Calculated properties

## SrGdCuTe3 in Cmcm, 155Gd Mössbauer spectrum
r²SCAN+rVV10 results
isomer shift against a source in SmPd3 (Gd): 0.57 mm/s
quadrupole coupling (Gd): -0.47 mm/s
field gradient Vzz (Gd): -1.07 ×10²¹ V/m²
field gradient's asymmetry (Gd): 0.48

## monoclinic GdBr₃·6H₂O in P2/c, #13, Mössbauer hyperfine parameters of 155Gd
r²SCAN+rVV10 results
isomer shift against a source in SmPd3 (Gd): 0.56 mm/s
quadrupole coupling (Gd): -5.18 mm/s
field gradient Vzz (Gd): -11.8 ×10²¹ V/m²
field gradient's asymmetry (Gd): 0.62

## GdSbTe3 in R3m, 155Gd Mössbauer spectrum
r²SCAN+rVV10 results
isomer shift against a source in SmPd3 (Gd): 0.49 mm/s
quadrupole coupling (Gd): -0.02 mm/s
field gradient Vzz (Gd): -0.04 ×10²¹ V/m²
field gradient's asymmetry (Gd): 0.39

## orthorhombic Ta₃GdO₉ in Pnma, #62, Mössbauer hyperfine parameters of 155Gd
r2SCAN results
isomer shift against a source in SmPd3 (Gd): 0.62 mm/s
quadrupole coupling (Gd): 8.20 mm/s
field gradient Vzz (Gd): 18.6 ×10²¹ V/m²
field gradient's asymmetry (Gd): 0.65